When Al1 Co1 Nb1 Ni1 (P4/nmm) is calculated with PBEsol+SOC, the electronic DOS in a window of about ±0.4 eV centered on the Fermi energy is 0.728 states/eV per atom, the magnitude of the largest atomic orbital magnetic moment is 0.042 μ_B and the energy relative to the F-43m ordering is -18.84 meV per atom.

We ran LDA on rock-salt SnSe (relaxed from the rocksalt structure) (remark: doubtful: it includes the strain energy of another functional's geometry) and found that its formation energy from the elements is -0.4 eV per atom. As measured, SnSe (SOL-B) has a formation enthalpy of -22.6 kcal/mol (298 K).

We ran TM on Mg2 O3 Sr1 (Immm) and found that its effective mass of electrons is 0.39 mₑ.

We ran PBEsol on Ti5C3P2 (R-3m) and found that its theoretical bandgap is 0.0 eV.

When Ge2Te (Cmcm) is calculated with rVV10, the mean atomic volume is 29 Å³/atom.

We ran HSE06 on C1 Ge1 (R3m) (constrained to the SiC lattice) and found that its theoretical bandgap is 3.0 eV.

When Ir1 Sb1 (Fm-3m) is calculated with r²SCAN, the mean atomic volume is 20 Å³/atom.

When C2 F6 Hg2 O6 S2 (P-1) (at a pressure of 1.5 GPa) is calculated with r2SCAN+D3(BJ), the d$_{max}$ from F to its first coordination shell is 1.332 angstrom and the relative volume change is -8.096 %.

We ran HSE06 on Cl6 Cs1 Ir1 Zn1 (P312) and found that its theoretical smallest direct gap is 3.947 eV.

When Cd1 Mg1 O4 Zn2 (R3m) (+1% strain applied along the [0001] axis) is calculated with PBEsol, the ΔE vs. the undeformed cell is 0.541 meV per atom and the σ (uniaxial, tension positive) is 1.657 GPa.

When Cr1 Ru8 (I4/mmm) is calculated with r²SCAN, the formation energy from the elements is 0.2 eV per atom.

We ran PBEsol on Sn3Cd3S2Te4 (Pm) (on the lattice of Sn3Ge3S2Te4) and found that its theoretical bandgap is 0.0 eV.

When Ag1 Al1 Te2 (Pna2$_1$) is calculated with r2SCAN+rVV10 (remark: doubtful: it includes the strain energy of another functional's geometry), the formation energy from the elements is -0.4 eV per atom.

When Co2 W1 Zn1 (P4/mmm) (under biaxial strain of -2.4% in the (001) plane) is calculated with HSE06, the electronic DOS in a window of about ±0.2 eV centered on the Fermi energy is 0.414 states/eV per atom and the ⟨v$_F$⟩ is 6.655 10⁵ m/s.

When Sc4 Sn1 Te7 (P-3m1) is calculated with HSE06, the theoretical bandgap is 0.7 eV.

We ran MS-PBEl on Ba2TaPbO6 (P4/mmm) and found that its formation energy from the elements is -2.3 eV per atom.